| formula | case | theory | remark | result |
|---|---|---|---|---|
| wet-etch step in which H3PO4 in water breaks the Si-N bond of the SiBN cluster model Si(OH)3-NHBH2 | microsolvated by 3 additional H2O, c(etchant) = 1 mol/L, direct path without an adduct | ωB97M-V/SMD//B3LYP-D4 | this method missed its lab check | electronic energy change on forming the reactant complex from the isolated reactants -53.6 kJ mol⁻¹; electronic energy of the transition state relative to the separated reactants (Si-O forms and Si-N breaks) 28.2 kJ/mol; electronic energy of the product complex relative to the isolated reactants -91.8 kJ mol⁻¹ |
| aqueous cleavage of the Si-Si bond of SiH-Si under the dimer of a nine-atom cage cut from Si(100) and capped with H (a cluster model of silicon) by F⁻ | microsolvated by 3 additional H2O, c(etchant) = 1 mol/L, direct path without an adduct | ωB97M-V/SMD//B3LYP-D4 | this method missed its lab check | electronic energy change on forming the reactant complex from the isolated reactants -24.1 kJ mol⁻¹; electronic energy of the first transition state relative to the separated reactants (Si-F forms and Si-Si breaks) 39.7 kJ/mol; Eel(INT, bond broken, new group on the center) − Eel(separated reactants) 20.7 kJ mol⁻¹; TS2 electronic energy (H transfer, vs. free reactants) 75.6 kJ mol⁻¹; electronic energy of the product complex relative to the isolated reactants -85.4 kJ mol⁻¹ |
| HF/HCl-induced Si–O scission in Si(OSiH3)2F-OSiH3 (a cluster mimicking SiO2) in aqueous medium | 1 M pre-complexed etchant, +3 explicit H2O, associative route | ωB97M-V/SMD//B3LYP-D4 | this method missed its lab check | electronic energy change on forming the reactant complex from the isolated reactants -49.0 kJ mol⁻¹; TS1 electronic energy relative to infinitely separated reactants (Si-F bond forming, H transferring) -19.9 kJ mol⁻¹; ΔE_elec of the first intermediate (adduct) vs. separated reactants -44.9 kJ mol⁻¹; TS2 electronic energy (H transfer, vs. free reactants) -24.3 kJ mol⁻¹; electronic energy ΔE of intermediate 2 (adduct) referenced to the free reactants -33.9 kJ mol⁻¹; electronic energy of TS3 (Si-O bond cleavage) relative to the separated reactants -31.7 kJ mol⁻¹ |
| scission by aqueous HF2⁻ of the Ge–N bond in a Ge(OH)3-NHGe(OH)3 cluster modeling the oxidized surface of germanium nitride | 3 extra explicit H2O, [etchant] = 1 M, associative pathway | ωB97M-V/SMD//B3LYP-D4 | this method missed its lab check | electronic energy change on forming the reactant complex from the isolated reactants -69.2 kJ mol⁻¹; TS1 electronic energy relative to the free reactants (Ge-F bond forms) -55.1 kJ mol⁻¹; ΔE_elec of the first intermediate (adduct) vs. separated reactants -82.4 kJ mol⁻¹; TS2 electronic energy (H transfer, vs. free reactants) -57.6 kJ mol⁻¹; electronic energy ΔE of intermediate 2 (adduct) referenced to the free reactants -111.7 kJ mol⁻¹; electronic energy of TS3 (Ge-N bond cleavage) relative to the separated reactants -80.4 kJ mol⁻¹ |
| the aqueous cleavage of the Si-O bond of Si(OSiH3)F2-OSiH3 (a cluster model of SiO2) by HF with H3PO4 | 3 further explicit waters, etchant at 1 mol/L, its parts already together, associative path | ωB97M-V/SMD//B3LYP-D4 | this method missed its lab check | electronic energy change on forming the reactant complex from the isolated reactants -30.9 kJ mol⁻¹; TS1 electronic energy relative to the free reactants (Si-F bond forms) -23.3 kJ mol⁻¹; ΔE_elec of the first intermediate (adduct) vs. separated reactants -49.6 kJ mol⁻¹; TS2 electronic energy (H transfer, vs. free reactants) -27.1 kJ mol⁻¹; electronic energy ΔE of intermediate 2 (adduct) referenced to the free reactants -28.4 kJ mol⁻¹; electronic energy of TS3 (Si-O bond cleavage) relative to the separated reactants -21.6 kJ mol⁻¹ |
| the aqueous cleavage of the Hf-O bond of Hf(OH)3-OZr(OH)3 (a cluster model of doped or mixed HfO2) by water | 3 further explicit waters, in pure water, hydrolysis | ωB97M-V/SMD//B3LYP-D4 | this method missed its lab check; includes the metal's uptake of water; the metal may hold too few waters; forms with a further bridge, which can be much lower, were left out | electronic energy change on forming the reactant complex from the isolated reactants -142.9 kJ mol⁻¹; classical barrier height for Hf–O bond rupture relative to separated reactants -87.7 kJ mol⁻¹; electronic energy of the product complex relative to the isolated reactants -88.9 kJ mol⁻¹ |
| aqueous cleavage of the Zn-O bond of Zn(OH)(H2O)2-OZn(OH)(H2O)2 (a cluster model of an oxide of In, Ga, Zn or Sn, such as IGZO or ITO) by HF2⁻ with NH4⁺ | explicit solvation by 3 extra waters, 1 molar etchant in preassociated form, bond from metal to entering group formed first | ωB97M-V/SMD//B3LYP-D4 | this method missed its lab check; includes the metal's uptake of water; the metal may hold too few waters; forms with a further bridge, which can be much lower, were left out | electronic energy change on forming the reactant complex from the isolated reactants -117.6 kJ mol⁻¹; TS1 electronic energy relative to the free reactants (Zn-F bond forms) -105.5 kJ mol⁻¹; INT electronic energy vs. separated reactants (non-water ligand added to metal, target bond unbroken) -124.0 kJ mol⁻¹; electronic energy change from the isolated reactants to transition state 2 (Zn-O bond dissociation) -80.9 kJ mol⁻¹; electronic energy of the product complex relative to the isolated reactants -106.2 kJ mol⁻¹ |
| the aqueous cleavage of the Zn-O bond of Zn(OH)(H2O)2-OZn(OH)(H2O)2 (a cluster model of an oxide of In, Ga, Zn or Sn, such as IGZO or ITO) by HF | 3 further explicit waters, etchant at 1 mol/L, a path on which the metal first binds the new group | ωB97M-V/SMD//B3LYP-D4 | this method missed its lab check; includes the metal's uptake of water; the metal may hold too few waters; forms with a further bridge, which can be much lower, were left out | electronic energy change on forming the reactant complex from the isolated reactants -106.8 kJ mol⁻¹; TS1 electronic energy relative to the free reactants (Zn-F bond forms) -86.8 kJ mol⁻¹; INT electronic energy vs. separated reactants (non-water ligand added to metal, target bond unbroken) -110.4 kJ mol⁻¹; electronic energy change from the isolated reactants to transition state 2 (Zn-O bond dissociation) -76.6 kJ mol⁻¹; electronic energy of the product complex relative to the isolated reactants -91.3 kJ mol⁻¹ |
| HF/HCl-induced Si–O scission in Si(OSiH3)3-OH (a cluster mimicking SiO2) in aqueous medium | 1 M pre-complexed etchant, +3 explicit H2O, associative route | ωB97M-V/SMD//B3LYP-D4 | this method missed its lab check | electronic energy change on forming the reactant complex from the isolated reactants -48.2 kJ mol⁻¹; TS1 electronic energy relative to infinitely separated reactants (Si-F bond forming, H transferring) -20.4 kJ mol⁻¹; ΔE_elec of the first intermediate (adduct) vs. separated reactants -31.4 kJ mol⁻¹; TS2 electronic energy (H transfer, vs. free reactants) -35.9 kJ mol⁻¹; electronic energy ΔE of intermediate 2 (adduct) referenced to the free reactants -42.3 kJ mol⁻¹; electronic energy of the third transition state (hydrogen transfer) with respect to the separated reactants -25.8 kJ mol⁻¹ |
| aqueous cleavage of the Sn-O bond of Sn(CH3)(OH)2-OSn(OH)2CH3 (a cluster model of a tin-oxo resist) by HF2⁻ | explicit solvation by 3 further H2O, 1 mol dm⁻³ etchant, mechanism in which the metal first coordinates the new ligand | ωB97M-V/SMD//B3LYP-D4 | this method missed its lab check; includes the metal's uptake of water; the metal may hold too few waters; forms with a further bridge, which can be much lower, were left out | electronic energy change on forming the reactant complex from the isolated reactants -61.0 kJ mol⁻¹; TS1 electronic energy relative to infinitely separated reactants (Sn-F bond forming, H transferring) -51.5 kJ mol⁻¹; ΔE_elec(separated reactants → IM1, bond unbroken, new metal-bound group other than H2O) -100.2 kJ mol⁻¹; TS2 electronic energy referenced to the free reactants (Sn-F bond-forming step) -82.5 kJ mol⁻¹; ΔEel of INT2 vs. separated reactants (scissile bond intact, new non-aqua ligand on the metal) -133.0 kJ mol⁻¹; ΔE(TS3) vs. separated reactants (2 H transfers) -84.3 kJ mol⁻¹ |
| the aqueous cleavage of the Si-Ge bond of SiH2(GeH3)-GeH3 (a cluster model of SiGe) by HCl | 3 further explicit waters, etchant at 1 mol/L, its parts already together, direct path with no adduct | ωB97M-V/SMD//B3LYP-D4 | this method missed its lab check | electronic energy change on forming the reactant complex from the isolated reactants -20.8 kJ mol⁻¹; Eel(INT, bond broken, new group on the center) − Eel(separated reactants) 72.8 kJ mol⁻¹; TS2 electronic energy (H transfer, vs. free reactants) 75.7 kJ mol⁻¹; electronic energy of the product complex relative to the isolated reactants -55.7 kJ mol⁻¹ |
| Si–Sn bond cleavage in SiF3-SnH3 (a cluster model of SiGeSn) by OH⁻ in aqueous solution | 3 extra explicit H2O, [etchant] = 1 M, associative pathway | ωB97M-V/SMD//B3LYP-D4 | this method missed its lab check | electronic energy change on forming the reactant complex from the isolated reactants -20.5 kJ mol⁻¹; ΔE_elec of the first intermediate (adduct) vs. separated reactants -145.3 kJ mol⁻¹; electronic energy change from the isolated reactants to transition state 2 (Si-Sn bond dissociation) -115.8 kJ mol⁻¹; electronic energy ΔE of intermediate 2 (after bond scission, with a new group bound to the centre) referenced to the free reactants -136.9 kJ mol⁻¹; E_elec of the Si–O bond-forming transition state TS3 relative to the sum of the isolated reactant energies -127.3 kJ mol⁻¹; electronic energy of the third intermediate relative to the separated reactants (with the bond broken and a new group on the center) -153.6 kJ/mol |
| the aqueous cleavage of the Si-O bond of Si(OSiH3)F2-OSiH3 (a cluster model of SiO2) by H3PO4 with H3O⁺ | 3 further explicit waters, etchant at 1 mol/L, its parts already together, associative path | ωB97M-V/SMD//B3LYP-D4 | this method missed its lab check | electronic energy change on forming the reactant complex from the isolated reactants -38.7 kJ mol⁻¹; TS1 electronic energy relative to the free reactants (Si-O bond forms) -20.1 kJ mol⁻¹; ΔE_elec of the first intermediate (adduct) vs. separated reactants -24.8 kJ mol⁻¹; TS2 electronic energy (H transfer, vs. free reactants) -7.9 kJ mol⁻¹; electronic energy ΔE of intermediate 2 (adduct) referenced to the free reactants -15.8 kJ mol⁻¹; electronic energy change from the isolated reactants to intermediate 3 (adduct) -13.2 kJ mol⁻¹ |
| the aqueous cleavage of the Si-O bond of Si(OSi(OH)3)2F-OSi(OH)3 (a cluster model of SiO2) by H3PO4 | 3 further explicit waters, etchant at 1 mol/L, associative path | ωB97M-V/SMD//B3LYP-D4 | this method missed its lab check | electronic energy change on forming the reactant complex from the isolated reactants -74.0 kJ mol⁻¹; TS1 electronic energy relative to the free reactants (Si-O bond forms) -34.9 kJ mol⁻¹; electronic energy of INT (adduct) relative to infinitely separated reactants -39.9 kJ mol⁻¹; relative electronic energy of transition state 2 (Si-O scission and H transfer, separated reactants as zero) -6.5 kJ mol⁻¹; electronic energy of the product complex relative to the isolated reactants -54.9 kJ mol⁻¹ |
| oxidation of the Si-Ge bond in the SiGe cluster model SiHF2-GeH3 by aqueous peracetic acid | stepwise oxidation mechanism, 3 additional explicit waters, etchant concentration 1 mol/L | ωB97M-V/SMD//B3LYP-D4 | this method missed its lab check | electronic energy change on forming the reactant complex from the isolated reactants -31.4 kJ mol⁻¹; TS1 electronic energy relative to infinitely separated reactants (Si-O bond forming, H transferring) -16.7 kJ mol⁻¹; electronic energy of INT (adduct) relative to infinitely separated reactants -30.3 kJ mol⁻¹; electronic energy of the second transition state relative to the separated reactants (Ge-O forms, Si-Ge breaks, O-O breaks and H transfer) -5.9 kJ/mol; electronic energy of the product complex relative to the isolated reactants -520.4 kJ mol⁻¹ |
| the aqueous cleavage of the Si-C bond of Si(OH)3-C(SiH3)3 (a cluster model of SiC or SiCO) by acid hydrolysis with H3O⁺ | 3 further explicit waters, etchant at 1 mol/L, associative path | ωB97M-V/SMD//B3LYP-D4 | this method missed its lab check; probably too high, as the hydronium must stay beside the bond | electronic energy change on forming the reactant complex from the isolated reactants -41.1 kJ mol⁻¹; TS1 electronic energy relative to the free reactants (Si-O bond forms) 21.0 kJ mol⁻¹; TS2 electronic energy referenced to the free reactants (Si-C bond-breaking step involving 3 H transfers) 108.8 kJ mol⁻¹; electronic energy of the product complex relative to the isolated reactants -97.6 kJ mol⁻¹ |
| splitting of SiF3–CH3 (a cluster mimicking low-k organosilica) at the Si–C bond by F⁻ in water | no further explicit waters, etchant at 1 mol/L, associative path | ωB97M-V/SMD//B3LYP-D4 | this method missed its lab check; with so few waters the separated reactants lie too high, so the etchant seems too reactive | electronic energy change on forming the reactant complex from the isolated reactants -5.1 kJ mol⁻¹; electronic energy of INT (adduct) relative to infinitely separated reactants -112.3 kJ mol⁻¹ |
| Si–N bond-breaking reaction between NH3 and Si(OH)3-NHSiH3 (silicon nitride in the cluster approximation) under aqueous conditions | 3 extra explicit H2O, [etchant] = 1 M, associative pathway | ωB97M-V/SMD//B3LYP-D4 | this method missed its lab check | electronic energy change on forming the reactant complex from the isolated reactants -50.2 kJ mol⁻¹; TS1 electronic energy relative to infinitely separated reactants (Si-O bond forming, H transferring) -8.7 kJ mol⁻¹; ΔE_elec of the first intermediate (adduct) vs. separated reactants -31.6 kJ mol⁻¹; TS2 electronic energy (H transfer, vs. free reactants) -8.9 kJ mol⁻¹; electronic energy ΔE of intermediate 2 (adduct) referenced to the free reactants -42.5 kJ mol⁻¹; E_elec of the Si–N bond-forming transition state TS3 relative to the sum of the isolated reactant energies 4.5 kJ mol⁻¹ |
| Ge-H oxidation of Ge(GeH3)2F-H (Ge cluster model) by CH3COOOH(aq) | stepwise oxidation mechanism, 3 additional explicit waters, etchant concentration 1 mol/L | ωB97M-V/SMD//B3LYP-D4 | this method missed its lab check | electronic energy change on forming the reactant complex from the isolated reactants -36.4 kJ mol⁻¹; electronic energy of INT (adduct) relative to infinitely separated reactants -37.0 kJ mol⁻¹; electronic energy of the product complex relative to the isolated reactants -428.8 kJ mol⁻¹ |
| aqueous Ta-O scission with Cl⁻ as the etching species (TaO(OH)2-OTaO(OH)2 cluster for Ta2O5) | explicit solvation by 3 further H2O, 1 mol dm⁻³ etchant, mechanism in which the metal first coordinates the new ligand | ωB97M-V/SMD//B3LYP-D4 | this method missed its lab check; includes the metal's uptake of water; the metal may hold too few waters; forms with a further bridge, which can be much lower, were left out | electronic energy change on forming the reactant complex from the isolated reactants -148.7 kJ mol⁻¹; TS1 electronic energy relative to the free reactants (Ta-Cl bond forms) -117.6 kJ mol⁻¹; INT electronic energy vs. separated reactants (non-water ligand added to metal, target bond unbroken) -138.8 kJ mol⁻¹; electronic energy change from the isolated reactants to transition state 2 (Ta-O bond dissociation) -94.3 kJ mol⁻¹; electronic energy of the product complex relative to the isolated reactants -100.7 kJ mol⁻¹ |
| aqueous-phase hydrolysis of the Si-O linkage by H3O⁺ in the Si(OH)2F-OSiH3 cluster representing SiO2 | 3 extra explicit H2O, [etchant] = 1 M, associative pathway | ωB97M-V/SMD//B3LYP-D4 | this method missed its lab check; probably too high, as the hydronium must stay beside the bond | electronic energy change on forming the reactant complex from the isolated reactants -42.1 kJ mol⁻¹; TS1 electronic energy relative to the free reactants (Si-O bond forms) -16.0 kJ mol⁻¹; ΔE_elec of the first intermediate (adduct) vs. separated reactants -20.6 kJ mol⁻¹; ΔE_elec of transition state TS2 (2-fold H transfer) vs. separated reactants 11.6 kJ mol⁻¹; electronic energy ΔE of intermediate 2 (adduct) referenced to the free reactants -2.7 kJ mol⁻¹; electronic energy of TS3 (Si-O bond cleavage) relative to the separated reactants 0.3 kJ mol⁻¹ |
| Si(OH)F2–CH3 + H3O⁺(aq) (Si–C acid hydrolysis, low-k OSG cluster model) | 3 extra explicit H2O, [etchant] = 1 M, associative pathway | ωB97M-V/SMD//B3LYP-D4 | this method missed its lab check; probably too high, as the hydronium must stay beside the bond | electronic energy change on forming the reactant complex from the isolated reactants -28.4 kJ mol⁻¹; TS1 electronic energy relative to infinitely separated reactants (Si-O bond forming, H transferring) 6.3 kJ mol⁻¹; electronic energy of INT (adduct) relative to infinitely separated reactants 3.5 kJ mol⁻¹; TS2 electronic energy referenced to the free reactants (Si-C bond-breaking step involving 3 H transfers) 138.6 kJ mol⁻¹; electronic energy of the product complex relative to the isolated reactants -94.2 kJ mol⁻¹ |
| Si-H bond cleavage in Si(SiH3)F2-H (Si cluster model) by aqueous F⁻ | 3 extra explicit H2O, [etchant] = 1 M, associative pathway | ωB97M-V/SMD//B3LYP-D4 | this method missed its lab check | electronic energy change on forming the reactant complex from the isolated reactants -28.7 kJ mol⁻¹; electronic energy of the first transition state relative to the separated reactants (Si-F forms and Si-O forms) 6.7 kJ/mol; electronic energy of INT (adduct) relative to infinitely separated reactants -59.8 kJ mol⁻¹; electronic energy of the second transition state relative to the separated reactants (Si-H breaks and 3 H transfers) 5.8 kJ/mol; electronic energy of the product complex relative to the isolated reactants -153.7 kJ mol⁻¹ |
| aqueous-phase Si–Cl hydrolysis of SiCl3-Cl by H2O | associative mechanism, in pure water, 3 extra water molecules treated explicitly | ωB97M-V/SMD//B3LYP-D4 | this method missed its lab check | electronic energy change on forming the reactant complex from the isolated reactants -13.8 kJ mol⁻¹; TS1 electronic energy relative to the free reactants (Si-O bond forms) 0.4 kJ mol⁻¹; ΔE_elec of the first intermediate (adduct) vs. separated reactants -30.5 kJ mol⁻¹; TS2 electronic energy (H transfer, vs. free reactants) -22.2 kJ mol⁻¹; electronic energy ΔE of intermediate 2 (adduct) referenced to the free reactants -45.3 kJ mol⁻¹; electronic energy of TS3 (Si-Cl bond cleavage) relative to the separated reactants -45.1 kJ mol⁻¹ |
| attack of the F⁻ ion on Si(SiH3)3–Cl (a cluster mimicking halogen-etched silicon) with Si–Cl bond cleavage under aqueous conditions | no further explicit waters, etchant at 1 mol/L, direct path with no adduct | ωB97M-V/SMD//B3LYP-D4 | this method missed its lab check; with so few waters the separated reactants lie too high, so the etchant seems too reactive | electronic energy change on forming the reactant complex from the isolated reactants -3.0 kJ mol⁻¹; electronic energy of the product complex relative to the isolated reactants -141.3 kJ mol⁻¹ |
| the aqueous oxidation of the In-As bond of In(OH)2(H2O)-AsH2 (a cluster model of InAs) by Br2 | 3 further explicit waters, etchant at 1 mol/L, multistep oxidation | ωB97M-V/SMD//B3LYP-D4 | this method missed its lab check; includes the metal's uptake of water; the metal may hold too few waters | electronic energy change on forming the reactant complex from the isolated reactants -66.3 kJ mol⁻¹; electronic energy of the intermediate relative to the separated reactants (with the bond whole and no new group other than water on the metal after the oxidant has split) -243.7 kJ/mol; electronic energy of the product complex relative to the isolated reactants -341.5 kJ mol⁻¹ |
| aqueous cleavage of the Si-O bond of Si(CH3)3-OSi(OH)3 (a cluster model of a silylated oxide or low-k film) by water (helped by H2PO4⁻) | microsolvated by 3 additional H2O, c(etchant) = 1 mol/L, direct path without an adduct | ωB97M-V/SMD//B3LYP-D4 | this method missed its lab check | electronic energy change on forming the reactant complex from the isolated reactants -61.7 kJ mol⁻¹; electronic energy of the transition state relative to the separated reactants (Si-O forms, Si-O breaks and 4 H transfers) 45.9 kJ/mol; electronic energy of the product complex relative to the isolated reactants -45.3 kJ mol⁻¹ |
| the aqueous cleavage of the Si-O bond of Si(OSiH3)2F-OSiH3 (a cluster model of SiO2) by water (helped by F⁻) | 3 further explicit waters, etchant at 1 mol/L, associative path | ωB97M-V/SMD//B3LYP-D4 | this method missed its lab check | electronic energy change on forming the reactant complex from the isolated reactants -51.9 kJ mol⁻¹; TS1 electronic energy relative to the free reactants (Si-O bond forms) -28.5 kJ mol⁻¹; ΔE_elec of the first intermediate (adduct) vs. separated reactants -42.8 kJ mol⁻¹; ΔE_elec of transition state TS2 (2-fold H transfer) vs. separated reactants -22.7 kJ mol⁻¹; electronic energy ΔE of intermediate 2 (adduct) referenced to the free reactants -47.3 kJ mol⁻¹; electronic energy at the third saddle point (breaking Si···O bond, transfer of H) with the separated reactants taken as zero -25.7 kJ mol⁻¹ |
| aqueous cleavage of the Si-O bond of Si((CH2)3NH2)(OH)2-OSiH3 (a cluster model of a low-k film or a silane's monolayer) by HF | 3 extra explicit H2O, [etchant] = 1 M, associative pathway | ωB97M-V/SMD//B3LYP-D4 | this method missed its lab check | electronic energy change on forming the reactant complex from the isolated reactants -90.4 kJ mol⁻¹; TS1 electronic energy relative to the free reactants (Si-F bond forms) -56.9 kJ mol⁻¹; electronic energy of INT (adduct) relative to infinitely separated reactants -67.8 kJ mol⁻¹; electronic energy change from the isolated reactants to transition state 2 (Si-O bond dissociation) -42.4 kJ mol⁻¹; electronic energy of the product complex relative to the isolated reactants -68.6 kJ mol⁻¹ |
| Si–Ge bond cleavage in SiH2(GeH3)-GeH3 (a cluster model of SiGe) by NH2O⁻ in aqueous solution | 3 extra explicit H2O, [etchant] = 1 M, associative pathway | ωB97M-V/SMD//B3LYP-D4 | this method missed its lab check | electronic energy change on forming the reactant complex from the isolated reactants -29.9 kJ mol⁻¹; ΔE_elec of the first intermediate (adduct) vs. separated reactants -51.7 kJ mol⁻¹; electronic energy change from the isolated reactants to transition state 2 (Si-Ge bond dissociation) 0.8 kJ mol⁻¹; electronic energy ΔE of intermediate 2 (after bond scission, with a new group bound to the centre) referenced to the free reactants -42.6 kJ mol⁻¹; electronic energy of the third transition state relative to the separated reactants (Si-O forms and H transfer) -11.2 kJ/mol; electronic energy of the product complex relative to the isolated reactants -111.3 kJ mol⁻¹ |
| aqueous cleavage of the Ti-N bond of Ti(OOH)(OH)2-NHTi(OH)3 (a cluster model of titanium nitride in peroxide) by H2O2 (keeping its O-O bond) | explicit solvation by 3 further H2O, 1 mol dm⁻³ etchant, mechanism in which the metal first coordinates the new ligand | ωB97M-V/SMD//B3LYP-D4 | this method missed its lab check; includes the metal's uptake of water; the metal may hold too few waters; forms with a further bridge, which can be much lower, were left out | electronic energy change on forming the reactant complex from the isolated reactants -56.7 kJ mol⁻¹; TS1 electronic energy relative to the free reactants (Ti-O bond forms) -45.6 kJ mol⁻¹; INT electronic energy vs. separated reactants (non-water ligand added to metal, target bond unbroken) -68.2 kJ mol⁻¹; electronic energy change from the isolated reactants to transition state 2 (Ti-N bond dissociation) -5.9 kJ mol⁻¹; electronic energy of the product complex relative to the isolated reactants -142.8 kJ mol⁻¹ |
| aqueous cleavage of the Si-Si bond of Si(OSiH3)(SiH3)2-SiH3 (a cluster model of silicon under its native oxide) by water | associative mechanism, in pure water, 3 extra water molecules treated explicitly | ωB97M-V/SMD//B3LYP-D4 | this method missed its lab check | electronic energy change on forming the reactant complex from the isolated reactants -24.2 kJ mol⁻¹; electronic energy ΔE of transition state 1 (2 hydrogen transfers and Si–O bond formation) referenced to the free reactants 45.0 kJ mol⁻¹; ΔE_elec of the first intermediate (adduct) vs. separated reactants 45.4 kJ mol⁻¹; relative electronic energy of TS2 (Si–Si scission, separated reactants = 0) 57.8 kJ mol⁻¹; electronic energy ΔE of intermediate 2 (after bond scission, with a new group bound to the centre) referenced to the free reactants 54.5 kJ mol⁻¹; ΔE(TS3) vs. separated reactants (3 H transfers) 62.8 kJ mol⁻¹ |